Computed values

| Formula | Symmetry | Method | Calculated Eg^dir [eV] |
|---|---|---|---|
| ZnPbS2 | P-6m2 | rev-vdW-DF2 | 1.114 |
| Cs2LiLuCl6 | Fm-3m | HSE06@PBE | 6.879 |